First-principles data

Q: What does MACE-MPA-0 (machine-learned potential) give for monoclinic ytterbium yttrium oxide (YbYO₄) (Cm, #8)?
A: The E_form is -2.71 eV per atom.

Task: estimate the r2SCAN+rVV10 result for monoclinic CdSn₂O₂Cl₂ (C2/m, #12).
Answer: E_form -1.39 eV per atom

Task: estimate the DFT-PBEsol result for trigonal CoCu₃Al₆ intermetallic (P3m1, #156).
Answer: E_form -0.32 eV per atom

Task: estimate the optB88-vdW result for orthorhombic Cu₂HgSnS₂Te₂ (Fmm2, #42) (remark: doubtful: it includes the strain energy of another functional's geometry).
Answer: E_form -0.22 eV per atom

Q: What does MS-B86bl give for orthorhombic lead bismuth sulfide (PbBi₂S₄) (Cmcm, #63) (remark: doubtful: it includes the strain energy of another functional's geometry)?
A: The E_form is -0.29 eV per atom.

Task: estimate the MACE-MPA-0 (machine-learned potential) result for orthorhombic Mg₆Pt₈ZnCd intermetallic (Cmmm, #65).
Answer: E_form -0.76 eV per atom

Task: estimate the DFT-r2SCAN result for hexagonal cesium silver gold oxide (Cs₆AgAuO₂) (P6̄m2, #187).
Answer: E_form -0.78 eV per atom

Task: estimate the rev-vdW-DF2 result for As2STe2 (P2/m).
Answer: E_form -0.04 eV per atom

When Cr2N (hexagonal, P-31m) is measured, the formation enthalpy is -125.5 kJ/mol (298 K).
Q: What does rSCAN give for tetragonal chromium heminitride (P4₂/mnm, #136) (remark: doubtful: it includes the strain energy of another functional's geometry)?
A: The E_form is -0.18 eV per atom.

As measured, Sb2O3 (II, octahedral, Fd-3m) has a formation enthalpy of -166.6 kcal/mol (298 K).
Q: What does r2SCAN+D3(BJ) give for monoclinic diantimony trioxide (C2/m, #12)?
A: The E_form is -1.30 eV per atom.

Q: What does RPA@PBEsol give for tetragonal MnFe₂Pt intermetallic (I4̄m2, #119) (remark: not the ground state; doubtful: it includes the strain energy of another functional's geometry)?
A: The E_form is 0.01 eV per atom.

Q: What does DFT (LDA) give for rhombohedral rubidium copper fluoride (RbCuF₆) (R3̄m, #166) (remark: doubtful: it includes the strain energy of another functional's geometry)?
A: The E_form is -1.52 eV per atom.

Task: estimate the DFT-PBEsol result for NbTaC2 (P3m1).
Answer: E_form -0.02 eV per atom

Q: What does DFT-PBEsol give for RuPd3Ir2Si3 (Amm2)?
A: The E_form is -0.53 eV per atom.

Q: What does rMS-RPBEl give for orthorhombic Au₂SnBi intermetallic (Pmmn, #59) (remark: doubtful: it includes the strain energy of another functional's geometry)?
A: The E_form is -0.17 eV per atom.

Task: estimate the DFT-r2SCAN result for trigonal ScNb₃C₂P₂ (P3m1, #156).
Answer: E_form -1.00 eV per atom